Calculated properties

compound, space group, system, functional, remark, result
aqueous acid attack by H3O⁺ on cluster-modeled GeSe (GeH2(OH)-SeGeH3) with hydrolytic Ge-Se bond rupture, -, "3 added explicit waters, c(etchant) = 1 mol/L, along the associative path", ωB97M-V/SMD//B3LYP-D4, "this method missed its lab check; probably too high, as the hydronium must stay beside the bond", Gibbs free energy of activation ΔG‡ at 25 °C for the greatest climb from the reactants or any previously reached minimum 99.7 kJ mol⁻¹; log10 of the Eyring rate constant per bond (s⁻¹) at 25 °C and 1 M etchant -4.7; per-bond log_10(k_TST/L mol⁻¹ s⁻¹) at 25 °C in the dilute limit -4.7
amorphous Al2O3 with 7.2 OH per nm², -, "surface O atom (bonded to H and 2 Al, and to Zr of the adsorbate; donating an H bond to O; 1.2 Å below the adsorbate-free surface's top heavy atom) beside intact adsorbed Zr(NMe2)4, coverage 0.45 per nm²", r2SCAN on r2SCAN+rVV10 geometries, "one small patch, and a learned potential made the glass; the surface is metastable, as it has a lower form; at best metastable, as a reacted form is lower", initial-state Bader charge of O (no core hole) -1.52 e; atoms-in-molecules (AIM) charge on O with the core vacancy present and its charge counted -0.91 e
reaction Ru(Me-amd)2(CO)2* → Ru(CH3NC(CH3)NCH2)(Me-amd)(CO)2* + H* on Ru(10-15) precovered with 5.9 NH per nm², -, "1.69 nm² cell, Me-amd: N,N'-dimethylacetamidinate", RPBE//rev-vdW-DF2, "the layer rearranges into a higher form than its reference, and a lower one may exist; the search may have missed a lower arrangement of the layer; the reactant is unbound in this method, so this means little", "intrinsic activation energy of the surface step, from the adsorbed reactant 0.65 eV"
"thermal ALD of CuAl2 on Al/Cu-terminated θ-CuAl2(101) from [CuI]3, then Al(CH3)3", -, "doses: 10 Pa for 2 s then 100 Pa for 10 s, with 5 s purges", a mean-field microkinetic model on rev-vdW-DF2 (worse than guessing on published processes), "this model missed its lab check; growth may be false or begin too cold, as the functionals may put it too far downhill; growth from the precursor alone may be false; saturation is unsure, as dense layers rebuild the surface; by-products leave only because the model's crowding weakens their binding; unlimited, CVD-like growth from an endless supply of gas, off the film's composition, with solid CuI favoured; growth may be false, as a reactant would probably just condense", net per-cycle Al growth at 100 °C 0.00 atoms/nm²; net per-cycle Cu growth at 100 °C 19 atoms/nm²
gaseous WHCl2, -, name: dichlorohydridotungsten, G0W0@ωB97X-D3(BJ)//ωB97X-D3(BJ), not checked against measurements, "EB of occupied level 7 (numbered from the HOMO, degenerate levels grouped) 13.3 eV; EB of occupied level 8 (numbered from the HOMO, degenerate levels grouped) 13.6 eV; EB of occupied level 9 (numbered from the HOMO, degenerate levels grouped) 14.3 eV; EB of occupied level 10 (numbered from the HOMO, degenerate levels grouped) 25.0 eV"
NbSi2, P6222, P on Si's site near Si on Nb's site, r²SCAN, not checked against measurements, formation energy relative to that of off-center P on Nb's site -0.14 eV
Si-Si ring-bond scission of SiH2-SiH2 in cyclic SiH2(SiH2)5 by F⁻ in water (a-Si cluster model), -, "3 added explicit waters, c(etchant) = 1 mol/L, along the associative path", r2SCAN-D4/SMD//B3LYP-D4, this method missed its lab check; the change with temperature is unreliable, log10 of the Eyring rate constant per bond (s⁻¹) at 80 °C and 1 M etchant -2.9
hydroxylated (101) face of α-cristobalite SiO2 with 4.9 OH nm⁻² present as single silanols, -, "band of the Si-O stretch of OH bonded to Si (mixed with the bend of OH bonded to Si; motion of the slab's own bonds; 5 modes per cell) at the reacting site before the step O-H* + BCl3 → O-BCl2* + HCl, in-plane cell area of 1.6 nm²", rev-vdW-DF2, not checked against measurements, per-cell infrared absorption intensity for light polarized normal to the surface 320 km/mol
the reactant complex of the gas-phase protolysis RhCl3 + CH3CH2OH → Rh(CH3CH2O)Cl2 + HCl, -, singlet, PW6B95-D3(BJ)//ωB97X-D3(BJ), not checked against measurements; a ground state's spin is unsure, "H_rel (298 K, separated reactants as zero) -105.0 kJ mol⁻¹"
orthorhombic TiSi2 (titanium disilicide), No. 63, "random distribution of interstitial oxygen, 6.1 per 100 lattice sites, begun on the site that a later DFT search found", r2SCAN on PBEsol geometries, -, energy change per interstitial atom on starting instead at the ML-potential-chosen site 0.13 eV
second transition state in the aqueous cleavage of the In-O bond of In(OH)2(H2O)-OIn(OH)2(H2O) (a cluster model of In2O3) by NH2OH (by its O), -, "3 further explicit waters, etchant at 1 mol/L, a path on which the metal first binds the new group; at this point: In-O forms and In-N breaks", ωB97M-V/SMD//B3LYP-D4, -, WBI(In–O_leaving) 0.39; IAO charge on the central In atom 1.57 e; charge of the departing O atom in the intrinsic atomic orbital basis -0.90 e; forming-bond In–O Wiberg index 0.21
a Ge dangling bond (backed by two Si and one Ge) near the interface of SiO2 on relaxed Si0.75Ge0.25(001), -, "0.9 Å into the Si0.75Ge0.25 from interface 1, total charge 0, reaction: Ge• + HCl → Ge-Cl + H", LC-ωPBE, one path at one site in one model; an end point may not be fully relaxed; not checked against measurements, asymptotic reaction energy (separated reactants to separated products) 1.13 eV
amorphous In-Ga-Zn oxide (In:Ga:Zn = 10:1:1), -, "O atom (bonded to 4 In at 2.12 to 2.27 Å) (the lower in coupling of 2 such), defect-free, quenched sample 7", r2SCAN with semicore states, such values missed their lab check; a learned potential made the glass, C_Q (e²qQ/h) of ¹⁷O -2.74 MHz
monoclinic HfO2, P21/c, "Lu on Hf's site next to Sc on Hf's site, charge -1, spin 1/2, about C1 symmetry, nucleus: Sc with 7 O at 2.06 to 2.25 Å, part of the defect, 2.1 Å from the atom with the most spin", r2SCAN on HSE06 geometries, "not checked against measurements; this charge is never the stable one; the sign means little, as η is near 1", eQV_zz/h at the ⁴⁵Sc nucleus -6.01 MHz
amorphous In-Ga-Zn oxide (In:Ga:Zn = 3:1:2), -, "In atom (bonded to 6 O; 3.82 Å from the defect) at an O vacancy (charge 0; the missing O was bonded to 1 In and 2 Zn; nearest metals Zn at 1.7 Å, Zn at 1.8 Å, In at 1.8 Å, In at 3.2 Å and Ga at 3.5 Å)", LAK on r2SCAN geometries, "such values missed their lab check, which had only other elements; a learned potential made the glass", ¹¹⁵In NQCC (C_Q) -246 MHz
rutile GeO2, P42/mnm, "Hg on Ge's site, in its lowest form at each charge", r²SCAN, not checked against measurements, "relaxation volume for q = -1, EF at the VBM 16.7 Å3; ΔV_rel (q = -1, EF = EC) 8.4 Å3"